First-principles data

formula  case  functional  remark  result
fluorinated (-111) face of monoclinic-phase HfO2 carrying 18.3 fluorine atoms per square nanometer  Al atom (in CH3Al; bonded to C, and to 3 F of the surface) of reacted AlHMe2 (split into CH3Al (on F) and CH4 (with no bond to the surface)), coverage 0.76 × 10¹⁴ cm⁻²  r2SCAN ΔSCF on r2SCAN+rVV10 geometries  not checked against measurements; the surface is metastable, as it has a lower form; other products may be lower  core-level Al 2p3/2 binding-energy shift (relative to Al bonded to H and 2 C in gaseous AlHMe2) 2.65 eV; initial-state part of the Al 2p3/2 shift (relative to Al bonded to H and 2 C in gaseous AlHMe2) 3.43 eV; final-state (screening) part of the Al 2p3/2 shift (relative to Al bonded to H and 2 C in gaseous AlHMe2) -0.78 eV
bare MgO (100) substrate  Al atom (in C2H6Al; bonded to 2 C, and to 2 O and 2 Mg of the surface) of the adsorbed product of the step AlMe3 → AlMe2* + Me*, coverage 0.71 × 10¹⁴ cm⁻²  PBEsol ΔSCF on r2SCAN+rVV10 geometries  not checked against measurements; the product may have lower forms  Al 2p3/2 BE shift from Al bound to 3 C in gas-phase TMA -1.98 eV
clean α-Al2O3(0001)  surface Al atom (bonded to 3 O, and to Cl of the adsorbate; 0.5 Å above the adsorbate-free surface's top heavy atom) beside reacted SiMe2Cl2 (split into C2H6ClSi (on O) and Cl (on Al)), coverage 0.73 × 10¹⁴ cm⁻²  HSE06 ΔSCF on r2SCAN+rVV10 geometries  its lab check passed, but had no case like this; other products may be lower  Al 2p3/2 binding energy shift relative to the substrate peak -0.74 eV
clean Al(111) surface  Al atom (in C4H10AlO; bonded to O and C, and to 2 Al of the surface) of the adsorbed product of the step AlMe2(OiPr) → AlMe(OiPr)* + Me*, coverage 0.91 × 10¹⁴ cm⁻²  RPBE ΔSCF on r2SCAN+rVV10 geometries  not checked against measurements; the product may have lower forms  core-level Al 2p3/2 binding-energy shift (relative to Al bonded to O and 2 C in gaseous AlMe2(OiPr), after adding the adsorbate-free surface's work function) -2.38 eV
bare RuAl (110) substrate  surface Al atom (bonded to 6 Ru and 4 Al, and to 2 C of the adsorbate; 0.2 Å below the adsorbate-free surface's top heavy atom) beside intact adsorbed (benzene)(1,3-cyclohexadiene)ruthenium, coverage 1.00 × 10¹⁴ cm⁻²  RPBE ΔSCF on r2SCAN+rVV10 geometries  its lab check passed, but had no case like this; partly dissociated, with a bond stretched by over 18%; at best metastable, as a reacted form is lower  Al 2p3/2 binding energy shift relative to the substrate peak 0.40 eV
clean Cu(111) surface  Al atom (bonded to 3 H and N, and to 3 Cu of the surface) of intact adsorbed AlH3(NMe3), coverage 1.14 × 10¹⁴ cm⁻²  RPBE ΔSCF on r2SCAN+rVV10 geometries  not checked against measurements; at best metastable, as a reacted form is lower  core-level Al 2p3/2 binding-energy shift (relative to Al bonded to 3 H and N in gaseous AlH3(NMe3), after adding the adsorbate-free surface's work function) -0.51 eV
AlN(0001) with OH (θ = 3/4) and H2O (θ = 1/4) coadsorbed on separate top-layer Al atoms  surface Al atom (bonded to 3 N, and to O of the adsorbate; 1.8 Å below the adsorbate-free surface's top heavy atom) beside reacted acetic acid (split into C2H3O2 (on Al) and H (on O)), coverage 1.00 × 10¹⁴ cm⁻²  HSE06 ΔSCF on r2SCAN+rVV10 geometries  its lab check passed, but had no case like this; the slab has an unscreened polarization field; the surface is metastable, as it has a lower form; the slab's own field lowers the top's lines by roughly 0.55 eV against the substrate's; other products may be lower  Al 2p3/2 binding energy shift relative to the substrate peak 0.18 eV
bare TiN (100) substrate  Al atom (in C4H10Al; bonded to 2 C, and to N and Ti of the surface) of the adsorbed product of the step AlEt3 → AlEt2* + Et*, coverage 0.86 × 10¹⁴ cm⁻²  PBEsol ΔSCF on r2SCAN+rVV10 geometries  not checked against measurements; the product may have lower forms  core-level Al 2p3/2 binding-energy shift (relative to Al bonded to 3 C in gaseous AlEt3, after adding the adsorbate-free surface's work function) -3.49 eV